DFT results

rhombohedral lithium tantalum niobium oxide (Li$_2$TaNbO$_6$) in R3 ((1+1) SL) was studied in HSE06@PBE, where its calculated energy band gap equals 5.46 eV.
Within SevenNet-0 (machine-learned potential), Sc2GaN3 in I4/mmm is found to have an average volume per atom of 10.9 Å^3/atom.
LaPd2GaSb in Pma2 (2 + 2 superlattice) was studied in optB88-vdW, where its average volume per atom equals 22.1 Å^3/atom.
Within SCAN, trigonal HfGeSi$_4$C$_6$ in P3m1 ((1+1) SL) is found to have an E$_f$ of -0.12 eV per atom.
Within SevenNet-l3i5 (machine-learned potential), an atomically thin sheet of tantalum sulfide (TaS$_2$) (remark: doubtful: it includes the strain energy of another functional's geometry) is found to have an E$_f$ of -1.05 eV per atom.
Within PBE, LiSbS2 in P4/mmm is found to have an E$_f$ of -0.62 eV per atom.
Within PET-MAD-S 1.6 (machine-learned potential), orthorhombic gallium aluminum antimonide (Ga$_3$AlSb$_4$) in Amm2 is found to have an average volume per atom of 29.1 Å^3/atom.
Within r2SCAN+rVV10, monoclinic HfZrTi$_2$Si$_2$Ge$_2$ in Pm ((1+1) SL) is found to have a DOS within ~0.4 eV of E$_F$ of 0.343 states/eV per atom.